First-principles data

When Al self-interstitial diffusion along the Σ3 (111)[1-10] symmetric tilt GB in CsCl-type RuAl is calculated with DFT-PBEsol (remark: not checked against measurements; the defect's lowest form includes an antisite, and might come apart), the segregation energy from the same defect in bulk RuAl (negative if bound) is -4.26 eV.